Pd3In2S2 (R-3m), neutral S vacancy, 28-atom cell
functional: DFT (r2SCAN)
mean radial displacement of the defect's first coordination shell (positive outward): 0.010 angstrom
largest host-atom relaxation distance: 0.206 angstrom

Zn₄Be₃Te₇ (#160), neutral v_Be defect (site 2 of 3), cell size N_atoms = 42
functional: DFT (r2SCAN)
mean radial displacement of the defect's first coordination shell (positive outward): 0.057 angstrom
largest host-atom relaxation distance: 0.104 angstrom